DFT results

Within r²SCAN, MgZn₆Ga (#25) is found to have a reflectivity at 450 nm of 83 %, a reflectivity at 550 nm of 78 %, a reflectivity at 633 nm of 79 % and a reflectivity at 650 nm of 79 %.
Within r²SCAN, ScPd2Cu (Fm-3m) is found to have a 3d orbital population per Sc atom (occupied states) of 1.7, a band center ε_3d − E_F of occupied Sc states of -3.07 eV, a 4d orbital population per Pd atom (occupied states) of 9.4, a band center ε_4d − E_F of occupied Pd states of -3.58 eV, a 3d orbital population per Cu atom (occupied states) of 9.8 and a band center ε_3d − E_F of occupied Cu states of -2.55 eV.
Rb2BaO2 (P21/c) was studied in r²SCAN+rVV10, where its m_e* at 8° from [101̄] equals 0.43 m_e, its electron effective mass in a direction tilted 27 degrees from the perpendicular to the ab plane equals 0.45 m_e and its conduction-band effective mass along b equals 0.46 m_e.
Within HSE06, AgSnTeS₄ (#74) is found to have a calculated bandgap energy of 0.00 eV.
VPd5Pt5 (P1) was studied in r²SCAN, where its average volume of vanadium atoms by Bader partitioning equals 9.6 Å³, its average volume of palladium atoms by Bader partitioning equals 14.5 Å³ and its average volume of platinum atoms by Bader partitioning equals 16.3 Å³.
Within r²SCAN+rVV10, Cd2SbAt (I-42d) is found to have a shortest Cd–Sb distance of 2.73 Å and a shortest Cd–At distance of 3.14 Å.
Within HSE06, Y₄NiTe₃ (#65) is found to have a calculated bandgap energy of 0.00 eV.
Zr₃Cu₂ (#123) was studied in r²SCAN, where its shortest Zr–Cu distance equals 2.81 Å and its shortest Zr–Zr distance equals 3.18 Å.
Within r²SCAN, Y₄ScRh₅ (#123) is found to have an ε_2^inter(0.5 eV) of 77, an ε_2^inter(0.75 eV) of 42, an ε_2^inter(1 eV) of 33, an ε_2^inter(1.25 eV) of 20, an ε_2^inter(1.5 eV) of 14 and an ε_2^inter(2 eV) of 8.9.
Within r²SCAN, LaAu2In (P63/mmc) is found to have a hyperbolic bandwidth of 0.00 eV and an average interband contribution to Im(ε) in the 800–2500 nm range of 33.
sulphotsumoite (Bi₃Te₂S) was studied in r²SCAN+rVV10, where its average volume of bismuth atoms by Bader partitioning equals 29.1 Å³, its average volume of tellurium atoms by Bader partitioning equals 40.2 Å³ and its average volume of sulfur atoms by Bader partitioning equals 27.0 Å³.
YbIG (Yb₃Fe₅O₁₂) was studied in r²SCAN+U, where its 5d orbital population per Yb atom (occupied states) equals 1.1, its occupied Yb 5d band center relative to the valence band maximum equals -3.73 eV, its 4f orbital population per Yb atom (occupied states) equals 13.1, its occupied Yb 4f band center relative to the valence band maximum equals -1.72 eV, its 3d orbital population per Fe atom (occupied states) equals 5.7 and its occupied Fe 3d band center relative to the valence band maximum equals -5.51 eV.
Within r²SCAN, HoGa₃ (#194) is found to have a N(E_F) of 0.34 per eV per atom.
alpha-Na₂PtO₃ was studied in r²SCAN, where its spin-orbit-corrected cohesive energy E_coh equals 3.98 eV/atom.
Y₂Ir₅Ga₄ (#69) was studied in r²SCAN, where its ε_2^inter(3 eV) equals 10 and its ε_2^inter(5 eV) equals 7.4.
TlAgTe₃ (#15) was studied in r²SCAN+rVV10, where its calculated smallest same-k valence-to-conduction gap with SOC equals 0.89 eV.